Ca1 O6 Te1 Zr1 (#33) by HSE06 => calculated bandgap 4.8 eV
Ge6 Rh7 Sc4 (#229) by PBE => calculated bandgap 0.0 eV
HT-CuCN by HSE06 => calculated bandgap 3.8 eV
TiSnF8 (P2/c) by r²SCAN+rVV10 => calculated bandgap 5.2 eV
Br2 Pt6 S5 (#119) by DD-r²SCANH with spin-orbit coupling => calculated bandgap 1.5 eV
Cd1 Na2 S2 (#60) by r²SCAN => calculated bandgap 2.4 eV
H1 I3 Mo3 S1 (#12) by HSE06 => calculated bandgap 2.0 eV
Cs3CuAu2Sb2 (C2/m) by r²SCAN => calculated bandgap 1.5 eV